1. Ga5PSb4 (Imm2): PET-MAD-S 1.6 (machine-learned potential) lowest optical phonon at the zone centre (negative if imaginary) 52.94 cm⁻¹, mean lattice thermal conductivity at 300 K 18.03 W/(m K), mean lattice thermal conductivity at 300 K with a single isotope of each element 18.32 W/(m K)
2. rhombohedral Al4C3 (R-3m): DFT-PBEsol lowest optical phonon at the zone centre (negative if imaginary) 167.9 cm⁻¹
3. half-Heusler GePdTi, -0.75% biaxial strain in the (110) plane: PET-OMat-S (machine-learned potential) lowest optical phonon at the zone centre (negative if imaginary) 202.6 cm⁻¹
4. chalcopyrite CuGaSe2, +1.6% uniaxial strain along [100], other dimensions held: CHGNet 0.3.0+D3(BJ) (machine-learned potential) lowest optical phonon at the zone centre (negative if imaginary) 30.80 cm⁻¹